DFT results

formula  space group  system  method  ħω_min of the three B normal modes (frozen host) [meV]  ħω_2 of B in the frozen host (ω1 ≤ ω2 ≤ ω3) [meV]  highest vibrational mode energy ħω of B (host atoms fixed) [meV]
ScAl intermetallic  Pm-3m, #221  B bound to the Sc vacancy, 4 Al and 3 Sc around the boron atom  r2SCAN  36  36  53